When HfPtAg2 (space group I4/mmm) is calculated with SOGGA, the density of states within about 0.2 eV of the Fermi level is 0.445 states/eV per atom and the mean Fermi velocity is 4.197 10⁵ m/s.
When Sn3GeSi2 (space group Imm2) is calculated with optB88-vdW, the density of states within about 0.2 eV of the Fermi level is 0.068 states/eV per atom.
We ran OFR2 on orthorhombic InLaSi (space group Pmmm) and found that its density of states within about 0.2 eV of the Fermi level is 0.383 states/eV per atom.
We ran GGA-PBEsol on Y3Mg (space group Pm-3m) (on the lattice of Y3Al) and found that its density of states within about 0.2 eV of the Fermi level is 1.459 states/eV per atom, its mean Fermi velocity is 2.426 10⁵ m/s, its Drude plasma energy (mean over directions) is 3.486 eV and its resistivity times mean free path, ρλ (mean over directions) is 11.46 10⁻¹⁶ Ω m².
We ran HSE on tetragonal Ga2AuTi (space group P4/mmm) (lattice parameters set to TiAuAl2 values) and found that its density of states within about 0.2 eV of the Fermi level is 0.368 states/eV per atom and its mean Fermi velocity is 6.305 10⁵ m/s.
We ran SCAN+rVV10 on cubic Lu3MgO (space group Pm-3m) (+3% biaxial strain parallel to (111)) and found that its density of states within about 0.2 eV of the Fermi level is 0.527 states/eV per atom, its energy relative to the unstrained cell is 17.73 meV/atom and its mean in-plane stress, positive in tension is 4.811 GPa.
When SrZn2Ga3 (space group P6/mmm) is calculated with r²SCAN, the density of states within about 0.2 eV of the Fermi level is 0.318 states/eV per atom, the Drude plasma energy (mean over directions) is 7.301 eV, the Drude plasma energy (in the basal plane) is 7.295 eV, the Drude plasma energy (along c) is 7.314 eV, the resistivity times mean free path, ρλ (mean over directions) is 10.48 10⁻¹⁶ Ω m² and the resistivity times mean free path, ρλ (in the basal plane) is 10.38 10⁻¹⁶ Ω m².
We ran r2SCAN+SOC on tetragonal AlTi4Ge (space group I422) and found that its density of states within about 0.2 eV of the Fermi level is 0.727 states/eV per atom.
When cubic TiScBa2O6 (space group Fm-3m) is calculated with HSE, the density of states within about 0.2 eV of the Fermi level is 0.514 states/eV per atom.
We ran revTPSS on orthorhombic AlZr2N3 (space group Immm) and found that its density of states within about 0.2 eV of the Fermi level is 0.249 states/eV per atom.
When orthorhombic GaZn2AgSr (space group Imm2) (lattice parameters set to SrMgZn2Ga values) is calculated with WC, the density of states within about 0.2 eV of the Fermi level is 0.526 states/eV per atom.
We ran GGA-PBEsol on tetragonal CdAuCs2I (space group P4/nmm) (at 6 GPa) (remark: doubtful) and found that its density of states within about 0.2 eV of the Fermi level is 0.175 states/eV per atom.
We ran optB88-vdW on monoclinic GaFe5 (space group C2/m) (+2.4% strain applied along the [010] axis) and found that its density of states within about 0.2 eV of the Fermi level is 0.594 states/eV per atom, its spin polarisation near the Fermi level is 3.37 % and its largest spin moment on one atom is 2.305 μB.
We ran TASK on monoclinic Sn2Zn3Te5 (space group C2/m) and found that its density of states within about 0.2 eV of the Fermi level is 0.189 states/eV per atom.
We ran HSE on cubic MgPtV6 (space group Pm-3) and found that its density of states within about 0.2 eV of the Fermi level is 0.778 states/eV per atom.
We ran HISS on AgIn2Sb (space group Cm) and found that its density of states within about 0.2 eV of the Fermi level is 0.359 states/eV per atom.